DFT results

Task: estimate the r2SCAN-D4//ωB97X-D3(BJ) result for the ionizing electron–Ir(CO)(PH3) collision in the gas phase that yields the Ir(CO) cation, a neutral PH3 fragment and 2 free electrons (remark: not checked against measurements).
Answer: thermochemical reaction threshold ΔE(0 K) 10.57 eV

Q: What does r2SCAN+rVV10 give for the etch step CH3Cl(g) → CH3 (on 1 Ge) + Cl (on 1 Ge) (CH3Cl breaking its C-Cl bond) on clean germanium (100) surface with buckled Ge-Ge dimers and p(2×2) periodicity (lateral cell area of 1.28 nm²)?
A: The ZPE correction to E_a (from the adsorbed state) is -0.04 eV, the ΔZPE of the transition state relative to the separated reactants is -0.01 eV, the ZPE correction to the adsorption energy before reaction is 0.03 eV and the reaction ZPE change, ΔZPE_rxn (product minus separated reactants) is 0.00 eV.

Task: estimate the r²SCAN result for F-doped amorphous In-Ga-O (one F_O, In:Ga = 3:1) (charge -1, as a fluoride ion, with two electrons trapped near it, with F bonded to Ga at 1.85 Å, In at 2.39 Å) (remark: a learned potential made the glass; in a larger cell the conduction band may take its electrons).
Answer: highest harmonic wavenumber of the defect with the host atoms frozen 456 cm⁻¹ and AIM charge q(F) of that atom -0.81 e

Task: estimate the LAK on r2SCAN geometries result for an In atom (bonded to 6 O; to 5 O without the defect; 2.65 Å from the defect) at an O vacancy holding two H (charge +2; as one H on metal and a hydroxyl; the missing O was bonded to 2 Ga and 1 Zn; nearest metals Ga at 1.8 Å, Ga at 1.9 Å, Zn at 2.5 Å, Zn at 3.9 Å and Ga at 3.9 Å) in amorphous InGaZnO4 (remark: such values missed their lab check, which had only other elements; a learned potential made the glass).
Answer: ¹¹⁵In C_Q 340 MHz